Computed values

| formula | case | theory | remark | result |
|---|---|---|---|---|
| TiN(100) (clean surface) | B atom (bonded to 3 C, and to N of the surface) of intact adsorbed BMe3, adsorbed at a surface density of 0.86 × 10¹⁴ per cm² | r²SCAN on r²SCAN+rVV10 geometries | the hole is probably overscreened in this small cell | Bader charge of B with the core hole (hole charge included) 0.28 e; number of electrons gained by the adsorbate on core-hole formation from Bader analysis, which overestimates the charge transfer 0.80 |
| added boron atom in amorphous Ti35Si22N43 | in one cell, at the most stable site, with nearby atoms Si 1.96, Si 1.99, Si 2.01, Si 2.28, Ti 2.45, Ti 2.73, Ti 2.78 Å away | r2SCAN | a learned potential made the glass | Bader charge Q_B of boron -2.04 e; approximate partial volume of B 2.0 Å³; maximum host-atom displacement (Ti atom) 1.01 Å |
| B_i in amorphous Hf41Si11N48 | relaxed from the largest voids, site-averaged | r2SCAN | a learned potential made the glass | electrons lost by B at its resting site (Bader analysis) 0.12 e; QTAIM atomic volume of B at the equilibrium position 11.0 Å³; B magnetic moment at the energy minimum 0 μ_B; nearest-neighbour distance from B at its equilibrium position 1.50 Å |